## Mo(110) with an adlayer of Zn atoms, 1.12 nm² surface supercell
rev-vdW-DF2 results
remark: lies above a mixture of thinner and denser layers in rev-vdW-DF2
work function at a coverage of 10.7 per nm²: 4.46 eV
adsorbate Bader charge, averaged over the adlayer, at 10.7 adsorbates/nm²: -0.08 e